Q: What does DFT (PBEsol) give for a Nb dopant on a Ni site in nickel monoaluminide (NiAl) (Pm-3m, cubic) (remark: not checked against measurements)?
A: The defect formation energy relative to the lowest-energy Nb site at the Ni-rich limit where a native defect becomes spontaneous is 2.13 eV, the defect formation energy relative to the lowest-energy Nb site at the Al-rich limit where a native defect becomes spontaneous is 0.14 eV and the defect formation energy relative to the lowest-energy Nb site, with chemical potentials halfway between their extremes is 1.14 eV.